Computed values

| Formula | System | Method | Remark | Segregation energy from substitutional solution in bulk copper (negative when the solute is bound) [eV] |
|---|---|---|---|---|
| P at the Σ13 (431)[$\bar{1}$11] STGB in fcc Cu | solute swapped for a Cu atom 1.2 Å from the plane of the boundary, one per 0.98 nm² of boundary area | r2SCAN | this method missed its lab check | -0.47 |